Calculated properties

optB88-vdW//rev-vdW-DF2 run on CH3CH2CHC* → CH3CHCHC* + H* on Co/Si-terminated CoSi2(110) (remark: the same calculation in rev-vdW-DF2 missed its lab check) finished: reaction barrier measured from the adsorbed reactant = 1.13 eV
RPBE//rev-vdW-DF2 run on Ru(tmm)(CO)3* → Ru(CO)3* + tmm* on Ru(10-15) with 11.8 H per nm² preadsorbed, 1.69 nm² cell, tmm: trimethylenemethane (remark: a ligand is bound by another atom than usual) finished: reaction barrier measured from the adsorbed reactant = 0.86 eV
rev-vdW-DF2 run on dissociation of adsorbed CF2C(O)CC(CF3)O into adsorbed CF3C(O)CC(CF)O and F on Rh(100) (remark: this method missed its lab check) finished: reaction barrier measured from the adsorbed reactant = 0.52 eV
r2SCAN+rVV10//rev-vdW-DF2 run on reaction MoO2(acac)2* → MoO2(acac)* + acac* on Mo(110) precovered with 14.3 Zn per nm², 1.75 nm² cell, acac: acetylacetonate (remark: the same calculation in rev-vdW-DF2 missed its lab check on clean surfaces' barriers; DFT didn't follow the whole path) finished: reaction barrier measured from the adsorbed reactant = 1.05 eV, E_TS − E(gas-phase reactant) = -1.33 eV
rev-vdW-DF2 run on TaCl5* → TaCl4* + Cl* on I-precovered, Al-terminated Al3Ta(110) (4.3 I/nm²), lateral cell area: 1.4 nm² (remark: this method missed its lab check on clean surfaces' barriers) finished: reaction barrier measured from the adsorbed reactant = 0.56 eV
rev-vdW-DF2 run on hydrogen loss from adsorbed CH3CH2OH (CH3CH2OH* → CH3CH2O* + H*) on the Ir(111) slab carrying 1.9 preadsorbed C5H4Me groups per nm², lateral cell area: 1.61 nm² (remark: this method missed its lab check on clean surfaces' barriers) finished: reaction barrier measured from the adsorbed reactant = 0.62 eV, reverse activation barrier from the separately adsorbed products = 0.51 eV
optB88-vdW//rev-vdW-DF2 run on the reaction Zr(MeCp)* → Zr(cyclo[C(CH2)CHCHCHCH])* + H* on Al-terminated D023-ZrAl3(110) (remark: the same calculation in rev-vdW-DF2 missed its lab check; the barrier may be too low, as DFT didn't follow the whole path) finished: reaction barrier measured from the adsorbed reactant = 1.00 eV
rev-vdW-DF2 run on NH2* → NH* + H* on Al/Ru-terminated RuAl(110) (remark: this method missed its lab check) finished: reaction barrier measured from the adsorbed reactant = 0.71 eV
rev-vdW-DF2 run on reaction Al(hfac)I* → Al(hfac)* + I* on Al/Cu-terminated θ-CuAl2(101), hfac: hexafluoroacetylacetonate (remark: this method missed its lab check) finished: reaction barrier measured from the adsorbed reactant = 0.31 eV
optB88-vdW//rev-vdW-DF2 run on CHC(a) → CH(a) + C(a), NiAl(100), Al termination (remark: the same calculation in rev-vdW-DF2 missed its lab check) finished: reaction barrier measured from the adsorbed reactant = 1.48 eV
optB88-vdW//rev-vdW-DF2 run on TiF4* → TiF3* + F* on H-precovered, Al-terminated Al3Ti(110) (17.1 H/nm²), lateral cell area: 1.4 nm² (remark: the same calculation in rev-vdW-DF2 missed its lab check on clean surfaces' barriers; the layer rearranges into a higher form than its reference, and a lower one may exist; the search may have missed a lower arrangement of the layer) finished: reaction barrier measured from the adsorbed reactant = 0.46 eV, E_TS − E(gas-phase reactant) = -0.70 eV
RPBE//rev-vdW-DF2 run on the reaction Ni(Cp)* → Ni* + (Cp)* on Ni/Si-terminated NiSi(010) (axes b < a < c) finished: reaction barrier measured from the adsorbed reactant = 0.81 eV
optB88-vdW//rev-vdW-DF2 run on Br loss from adsorbed ScBr3 to give ScBr2* and Br* on the Al/Sc termination of Al3Sc(111) after preadsorption of 5.2 C2H5/nm², lateral cell area: 1.16 nm² (remark: the same calculation in rev-vdW-DF2 missed its lab check on clean surfaces' barriers; the layer rearranges into a higher form than its reference, and a lower one may exist; getting through the layer probably has a higher barrier) finished: reaction barrier measured from the adsorbed reactant = 0.95 eV, E_TS − E(gas-phase reactant) = -0.56 eV
rev-vdW-DF2 run on reaction Mo(N(CH3)2)4* → Mo(CH3NCH2)(N(CH3)2)3* + H* on Si-terminated tetragonal MoSi2(112) precovered with 4.8 CH3 per nm², lateral cell area: 1.65 nm² (remark: this method missed its lab check on clean surfaces' barriers; the barrier may be too high, as the path starts above the reactants' lowest state) finished: reaction barrier measured from the adsorbed reactant = 2.01 eV, E_TS − E(gas-phase reactant) = 1.22 eV
r2SCAN+rVV10//rev-vdW-DF2 run on the reaction HfCp2(NH)Cl* → HfCp2Cl* + NH* on Hf/N-terminated HfN(100) (remark: the same calculation in rev-vdW-DF2 missed its lab check; a lower path, on which other bonds change too, may exist; the barrier may be too low, as DFT didn't follow the whole path; the barrier may be far too high, as the path may not begin at the reactant's lowest pose) finished: reaction barrier measured from the adsorbed reactant = 2.03 eV
r2SCAN+rVV10//rev-vdW-DF2 run on dissociation of adsorbed HCOOH into adsorbed COOH and H on Pt(111) (remark: the same calculation in rev-vdW-DF2 missed its lab check) finished: reaction barrier measured from the adsorbed reactant = 0.68 eV, E_TS − E(gas-phase reactant) = -0.14 eV
r2SCAN+rVV10//rev-vdW-DF2 run on reaction SiH3CH3* → CH3* + SiH3* on Si-terminated C54-TiSi2(111) precovered with 10.3 CH3 per nm², lateral cell area: 1.36 nm² (remark: the same calculation in rev-vdW-DF2 missed its lab check on clean surfaces' barriers; the surface itself rearranges; the layer rearranges into a lower form than its reference; the layer has a lower arrangement that the search missed; counts from the reactant's rearranged layer; may include a further rebuilding of the surface; the barrier may be too low, as DFT didn't follow the whole path) finished: reaction barrier measured from the adsorbed reactant = 3.09 eV
r2SCAN+rVV10//rev-vdW-DF2 run on fragmentation CH2CH(a) → CH2(a) + CH(a) on (210)-oriented HfSi with silicon termination (axis convention b < c < a) (remark: the same calculation in rev-vdW-DF2 missed its lab check) finished: reaction barrier measured from the adsorbed reactant = 1.75 eV
RPBE//rev-vdW-DF2 run on NH2(ads) → NH(ads) + H(ads) over Si-precovered (14.4 per nm²) Ru/Si-terminated RuSi(110) of the CsCl type, lateral cell area: 0.97 nm² (remark: the surface itself rearranges) finished: reaction barrier measured from the adsorbed reactant = 0.93 eV, reverse activation barrier from the separately adsorbed products = 1.02 eV